Relaxed structures from a DFT study of one Se atom on free-standing pristine monolayer 1H-WSe2

They can include metastable forms, forms that only their symmetry keeps from distorting, and reference structures, such as a clean host or a free molecule. Many lattices were held, and may come from another functional. Learned potentials proposed many of the starting structures, and made any amorphous part.

A sheet (55 Se and 27 W atoms), relaxed in r2SCAN+rVV10:
82
Lattice="14.869 8.5846 0 -14.869 8.5846 0 0 0 17" pbc="T T F"
Se -1.659 0.97 5.762
Se 1.656 0.97 5.761
Se -6.61 3.816 5.781
Se -3.309 3.821 5.78
Se -0.002 3.816 5.786
Se 3.306 3.821 5.778
Se 6.609 3.816 5.779
Se -11.549 6.673 5.761
Se -8.255 6.677 5.78
Se -4.957 6.677 5.785
Se -1.654 6.676 5.781
Se 1.65 6.676 5.779
Se 4.956 6.677 5.782
Se 8.254 6.677 5.779
Se 11.548 6.673 5.762
Se -9.912 9.539 5.783
Se -6.608 9.539 5.78
Se -3.309 9.533 5.78
Se -0.001 9.537 5.783
Se 3.306 9.534 5.778
Se 6.607 9.54 5.779
Se 9.91 9.54 5.783
Se -4.956 12.4 5.786
Se -1.664 12.387 5.762
Se 1.662 12.388 5.761
Se 4.956 12.4 5.785
Se -0.001 15.261 5.817
W -3.3 1.914 7.441
W -0.001 1.897 7.439
W 3.298 1.914 7.439
W -8.258 4.772 7.445
W -4.96 4.769 7.446
W -1.657 4.771 7.445
W 1.655 4.772 7.443
W 4.958 4.769 7.443
W 8.256 4.772 7.443
W -9.911 7.623 7.44
W -6.609 7.634 7.446
W -3.304 7.629 7.446
W -0.001 7.627 7.443
W 3.301 7.63 7.443
W 6.607 7.634 7.444
W 9.909 7.623 7.44
W -13.166 7.661 7.428
W 13.165 7.66 7.428
W -8.258 10.495 7.443
W -4.957 10.488 7.445
W -1.661 10.494 7.44
W 1.659 10.494 7.439
W 4.955 10.488 7.443
W 8.256 10.494 7.444
W -0.001 13.294 7.428
W -3.295 13.36 7.439
W 3.294 13.359 7.439
Se -0.001 15.261 9.001
Se -1.658 0.957 9.11
Se 1.657 0.957 9.109
Se -3.307 3.817 9.108
Se -0.001 3.809 9.101
Se 3.305 3.818 9.106
Se 6.609 3.816 9.108
Se -11.56 6.68 9.11
Se -8.26 6.678 9.108
Se -4.958 6.677 9.108
Se -1.652 6.676 9.109
Se 1.65 6.676 9.108
Se 4.955 6.677 9.105
Se 8.257 6.678 9.107
Se 11.558 6.68 9.11
Se -9.914 9.539 9.099
Se -6.61 9.541 9.109
Se -3.306 9.537 9.109
Se -0.001 9.539 9.1
Se 3.303 9.536 9.107
Se 6.606 9.54 9.108
Se 9.912 9.538 9.1
Se -4.952 12.404 9.101
Se -1.653 12.394 9.11
Se 1.651 12.394 9.109
Se 4.949 12.402 9.101
Se 8.257 12.399 9.11
Se 0.001 15.26 11.239

A sheet (55 Se and 27 W atoms), relaxed in r2SCAN+rVV10:
82
Lattice="14.869 8.5846 0 -14.869 8.5846 0 0 0 17" pbc="T T F"
Se 12.791 9.293 6.429
Se 1.641 6.906 6.746
Se -9.721 9.414 6.746
Se -0.018 4.045 6.825
Se -11.457 6.614 6.795
Se -8.181 6.606 6.833
Se -4.912 6.643 6.841
Se 4.885 6.645 6.84
Se 8.157 6.618 6.823
Se -1.654 6.802 6.796
Se -13.027 9.408 6.825
Se -6.556 9.493 6.829
Se 6.549 9.499 6.829
Se 9.773 9.465 6.837
Se -3.306 9.572 6.829
Se -0.022 9.644 6.832
Se 3.29 9.608 6.83
Se -8.325 12.355 6.84
Se -5.02 12.37 6.829
Se -1.678 12.444 6.828
Se 4.983 12.383 6.829
Se 8.284 12.357 6.828
Se 1.644 12.457 6.841
Se -3.438 15.179 6.837
Se -3.263 3.749 6.892
Se 3.167 3.736 6.917
Se -0.037 15.332 6.893
Se -0.908 1.384 8.5
W 1.273 2.643 8.5
W -4.946 4.726 8.5
W 4.891 4.732 8.5
W -1.682 4.969 8.5
W 1.588 5.173 8.5
W -9.813 7.567 8.5
W -6.557 7.589 8.5
W 6.534 7.592 8.5
W 9.784 7.557 8.5
W 13.011 7.644 8.5
W -3.286 7.675 8.5
W 3.273 7.712 8.5
W -0.004 7.751 8.5
W -11.248 10.235 8.501
W 11.474 10.309 8.5
W -8.207 10.426 8.5
W -4.957 10.48 8.5
W 4.945 10.499 8.5
W 8.182 10.458 8.5
W -1.679 10.554 8.5
W 1.641 10.559 8.5
W -6.68 13.31 8.5
W -3.374 13.305 8.5
W 3.351 13.35 8.5
W 6.647 13.3 8.5
W -0.032 13.386 8.5
W 1.812 16.09 8.5
Se -3.263 3.749 10.108
Se 3.167 3.736 10.084
Se -0.037 15.332 10.107
Se -0.018 4.045 10.175
Se -11.458 6.614 10.206
Se -8.181 6.606 10.168
Se -4.912 6.642 10.159
Se 4.884 6.645 10.16
Se 8.157 6.618 10.177
Se -1.653 6.802 10.203
Se -13.028 9.408 10.175
Se -6.556 9.493 10.171
Se 6.549 9.499 10.171
Se 9.774 9.465 10.163
Se -3.306 9.571 10.171
Se -0.022 9.644 10.168
Se 3.29 9.608 10.171
Se -8.325 12.355 10.16
Se -5.02 12.37 10.17
Se -1.678 12.444 10.171
Se 4.983 12.384 10.172
Se 8.284 12.356 10.172
Se 1.644 12.457 10.158
Se -3.438 15.179 10.163
Se 1.641 6.906 10.254
Se -9.721 9.414 10.255
Se 12.79 9.293 10.571

A sheet (55 Se and 27 W atoms), relaxed in r2SCAN+rVV10:
82
Lattice="14.869 8.5846 0 -14.869 8.5846 0 0 0 17" pbc="T T F"
Se 0.102 4.159 6.735
Se 13.004 9.328 6.694
Se -9.76 9.414 6.743
Se -8.212 6.61 6.833
Se 8.184 6.612 6.835
Se -4.939 6.65 6.833
Se 4.912 6.653 6.836
Se -1.655 6.779 6.804
Se 1.67 6.945 6.751
Se -13.144 9.44 6.844
Se 9.762 9.434 6.765
Se -6.58 9.499 6.835
Se 6.559 9.505 6.835
Se -3.319 9.55 6.833
Se -0.027 9.634 6.827
Se 3.308 9.62 6.828
Se 8.262 12.35 6.833
Se -8.313 12.354 6.836
Se -5.007 12.37 6.827
Se -1.695 12.416 6.838
Se 1.649 12.429 6.838
Se 4.969 12.398 6.821
Se -3.397 15.206 6.825
Se -0.028 15.229 6.832
Se 3.341 15.225 6.832
Se 3.212 3.728 6.916
Se -3.337 3.766 6.875
Se -1.214 2.397 8.5
W 1.288 2.691 8.5
W 4.921 4.741 8.5
W -4.988 4.751 8.499
W -1.621 4.937 8.499
W 1.652 5.205 8.499
W -9.842 7.577 8.5
W -6.58 7.591 8.5
W -3.304 7.648 8.499
W 6.55 7.594 8.5
W 9.818 7.581 8.5
W 3.309 7.73 8.5
W -0.004 7.752 8.499
W -11.29 10.209 8.5
W 11.312 10.266 8.5
W -8.24 10.432 8.5
W 8.216 10.433 8.5
W -4.965 10.48 8.5
W -1.685 10.525 8.5
W 1.642 10.542 8.5
W 4.952 10.519 8.5
W -6.664 13.293 8.5
W -3.379 13.327 8.5
W 3.335 13.344 8.5
W 6.624 13.301 8.5
W -0.026 13.355 8.5
W -1.724 16.076 8.5
W 1.65 16.094 8.5
Se 3.211 3.728 10.084
Se -3.337 3.767 10.123
Se -8.212 6.609 10.167
Se 8.184 6.613 10.165
Se -4.939 6.65 10.166
Se 4.911 6.653 10.164
Se -1.655 6.779 10.195
Se 1.67 6.945 10.248
Se -13.145 9.44 10.156
Se 9.762 9.435 10.234
Se -6.58 9.499 10.165
Se -3.319 9.55 10.167
Se 6.56 9.506 10.164
Se -0.027 9.634 10.172
Se 3.308 9.62 10.171
Se 8.262 12.35 10.166
Se -8.313 12.354 10.164
Se -5.007 12.37 10.174
Se -1.695 12.416 10.163
Se 1.649 12.429 10.162
Se 4.969 12.398 10.179
Se -3.397 15.206 10.176
Se -0.028 15.229 10.169
Se 3.341 15.225 10.168
Se 0.102 4.159 10.264
Se 13.004 9.328 10.306
Se -9.76 9.414 10.257

A sheet (55 Se and 27 W atoms, net moment 2 μB), relaxed in r2SCAN+rVV10:
82
Lattice="14.869 8.5846 0 -14.869 8.5846 0 0 0 17" pbc="T T F"
Se -0.002 0.78 5.591
Se -1.647 0.95 8.079
Se 1.642 0.949 8.075
Se -6.61 3.815 8.074
Se -3.304 3.818 8.076
Se -0.001 3.817 8.075
Se 3.302 3.818 8.076
Se 6.608 3.815 8.073
Se -8.263 6.675 8.073
Se -4.956 6.676 8.076
Se -1.652 6.675 8.081
Se 1.65 6.675 8.081
Se 4.955 6.677 8.076
Se 8.261 6.676 8.073
Se -9.913 9.539 8.071
Se -6.607 9.537 8.074
Se -3.303 9.535 8.08
Se -0.001 9.534 8.082
Se 3.301 9.535 8.08
Se 6.605 9.538 8.075
Se 9.91 9.539 8.071
Se -4.955 12.397 8.074
Se -1.651 12.394 8.08
Se 1.649 12.394 8.08
Se 4.953 12.397 8.074
Se -0.001 15.246 8.073
Se -3.302 15.257 8.071
Se 3.3 15.257 8.071
W -3.312 1.911 9.738
W -0.001 1.913 9.737
W 3.309 1.911 9.738
W -4.959 4.769 9.738
W -1.651 4.766 9.743
W 1.649 4.765 9.743
W 4.957 4.77 9.738
W -9.917 7.631 9.733
W -6.61 7.629 9.737
W -3.307 7.628 9.742
W -0.001 7.628 9.746
W 3.305 7.628 9.742
W 6.609 7.629 9.737
W 9.915 7.632 9.733
W -8.261 10.491 9.735
W -4.957 10.49 9.739
W -1.653 10.488 9.744
W 1.65 10.488 9.745
W 4.955 10.491 9.739
W 8.259 10.491 9.735
W -0.001 13.348 9.746
W -6.608 13.352 9.735
W -3.305 13.351 9.738
W 3.303 13.351 9.738
W 6.606 13.351 9.736
W -1.646 16.207 9.735
W 1.643 16.207 9.734
Se 1.652 0.952 11.395
Se -3.308 3.813 11.403
Se -0.001 3.813 11.408
Se 3.307 3.813 11.403
Se -11.568 6.677 11.397
Se -8.265 6.676 11.397
Se -4.961 6.675 11.402
Se -1.655 6.673 11.406
Se 1.653 6.673 11.406
Se 4.96 6.675 11.403
Se 8.263 6.677 11.396
Se 11.566 6.677 11.397
Se -9.913 9.538 11.398
Se -6.611 9.537 11.399
Se -3.308 9.535 11.404
Se -0.002 9.535 11.409
Se 3.306 9.535 11.405
Se 6.609 9.537 11.399
Se 9.911 9.538 11.399
Se 13.216 9.537 11.395
Se -8.259 12.398 11.398
Se -4.958 12.399 11.4
Se -1.656 12.397 11.406
Se 1.654 12.397 11.407
Se 4.955 12.399 11.401
Se 8.258 12.398 11.399
Se -0.001 15.259 11.406

A sheet (55 Se and 27 W atoms), relaxed in r2SCAN+rVV10:
82
Lattice="14.869 8.5846 0 -14.869 8.5846 0 0 0 17" pbc="T T F"
Se 2.108 1.222 6.646
Se 12.76 9.793 6.646
Se -0.009 14.737 6.646
Se -0.001 4.102 6.689
Se -11.318 6.534 6.69
Se 11.315 6.533 6.689
Se -3.386 3.951 6.915
Se 3.386 3.954 6.918
Se -9.753 9.541 6.918
Se 9.751 9.541 6.915
Se -1.732 12.259 6.915
Se 1.728 12.262 6.916
Se -6.613 3.817 6.995
Se 6.611 3.817 6.998
Se -8.17 6.655 6.969
Se -4.963 6.708 7.001
Se 4.961 6.709 7.001
Se 8.167 6.654 6.968
Se -1.68 6.766 6.968
Se 1.677 6.767 6.968
Se -6.579 9.527 7.002
Se -3.331 9.517 7.001
Se -0.001 9.534 6.996
Se 3.327 9.518 7.001
Se 6.576 9.528 7
Se -5.023 12.331 6.969
Se 5.02 12.332 6.968
Se 0.005 0.001 7.293
W 0.001 2.238 8.261
W -12.93 7.466 8.262
W 12.933 7.466 8.257
W 3.471 2.005 8.518
W -1.631 4.808 8.544
W 1.629 4.809 8.546
W -9.89 7.591 8.546
W 9.887 7.593 8.544
W 11.397 10.587 8.515
W -0.003 13.161 8.515
W -3.35 13.352 8.544
W 3.348 13.354 8.545
W -8.25 4.762 8.646
W 8.248 4.763 8.647
W -0.001 7.644 8.646
W -4.974 4.809 8.656
W 4.973 4.812 8.658
W -6.59 7.64 8.677
W -3.323 7.641 8.676
W 3.321 7.642 8.676
W 6.589 7.641 8.676
W -8.216 10.486 8.659
W -4.958 10.471 8.677
W -1.681 10.456 8.657
W 1.678 10.458 8.656
W 4.955 10.472 8.676
W 8.215 10.486 8.656
Se -1.629 0.94 9.867
Se 1.629 0.941 9.87
Se -0.001 15.289 9.868
Se -3.277 3.82 10.243
Se -0.001 3.789 10.198
Se 3.276 3.822 10.246
Se -11.588 6.689 10.2
Se 11.588 6.691 10.194
Se -9.922 9.511 10.246
Se 9.92 9.512 10.244
Se -1.672 12.421 10.244
Se 1.669 12.422 10.244
Se -6.612 3.817 10.322
Se 6.611 3.818 10.324
Se -1.646 6.649 10.288
Se -8.288 6.684 10.289
Se 1.644 6.651 10.289
Se 8.287 6.685 10.289
Se -0.001 9.535 10.322
Se -4.937 12.42 10.289
Se 4.935 12.42 10.288
Se -4.959 6.679 10.353
Se 4.958 6.682 10.354
Se -6.604 9.538 10.354
Se -3.307 9.534 10.353
Se 3.304 9.536 10.353
Se 6.603 9.54 10.353
